Simulation summary

crystal; case; method; quadrupole coupling eQVzz/h of ¹⁴N [MHz]; net spin on the atom (in its Voronoi cell) [electrons]
α-GaN; rhodium replacing gallium (Rh_Ga), charge -1, spin 3/2, about C3v symmetry, nucleus: N with 3 Ga at 1.90 Å and 1 Rh at 2.13 Å, 2.13 Å from the atom with the most spin, mean of 4 alike; r2SCAN on HSE06 geometries; -0.47; 0.178